Simulation summary

α-cristobalite SiO2(101) with 2.4 OSiMe3 and 2.4 OH per nm², C atom (in C7H6O; bonded to 3 C) of reacted benzaldehyde (turned into C8H9O (with CH3 from the slab, on Si)), coverage 0.61 per nm²
functional: PBEsol ΔSCF on r2SCAN+rVV10 geometries
remark: its lab check passed, but had no case like this; one of several forms of this termination; other products may be lower
C 1s XPS binding energy referred to the vacuum level of the surface before adsorption and calibrated to a single measured peak: 289.33 eV